According to HSE06 ΔSCF on r2SCAN+rVV10 geometries, an O atom (in C9H21O3Ti; bonded to C and Ti; one of 3 alike) of the adsorbed product of the step O-SiMe3* + Ti(OiPr)4 → O-Ti(OiPr)3* + SiMe3(OiPr) (earlier: SiMe3(NMe2) binds at O-H and loses NMe2 as HNMe2) on α-cristobalite SiO2(101) surface with 4.9 single silanol groups per nm² (at a coverage of 0.61/nm²) (remark: not checked against measurements; the product may have lower forms) has a core-level O 1s binding-energy shift relative to O bonded to C and Ti in gaseous Ti(OiPr)4 of 0.77 eV. According to RPBE on r2SCAN+rVV10 geometries, a shorted capacitor of polar (Pca21) Hf0.5Zr0.5O2 (001) on Ti-ended TiN(111) and under Ta-ended TaN(111) (8 cation planes thick, ordered alloy, rock-salt TiN and rock-salt TaN strained to fit the film, abrupt single-domain model, polarization counted from cubic fluorite, at the top electrode) (remark: the same calculation in r2SCAN+rVV10 missed its lab check; an electrode reconstructed; includes any change in the interface's bonding) has a Δφ_Bn on switching P from pointing toward the electrode to pointing away from it of -0.75 eV. At the optB88-vdW//rev-vdW-DF2 level, the reaction SiH3Cl* → SiH2Cl* + H* on Si-terminated MnP-type RhSi(011) (axes b < a < c) precovered with 4.4 CH2CHCH2 per nm² (cell cross-section 1.58 nm^2) (remark: the same calculation in rev-vdW-DF2 missed its lab check on clean surfaces' barriers; the layer rearranges into a higher form than its reference, and a lower one may exist; DFT didn't follow the whole path; it binds differently on the clean surface) shows a transition-state energy relative to that on the clean surface, both referenced to the gas phase of 0.88 eV. At the r2SCAN+rVV10 level, the band of the wag of CH2 bonded to C and two Rh (one mode per cell) at the reacting site before the step Et* + H* → C2H6 (earlier: C2H6 dissociates at a bond to H) on bare rhodium (111) substrate (supercell cross-section 1.0 nm²) shows a portion of the band attributable to the stated motion of 68 %.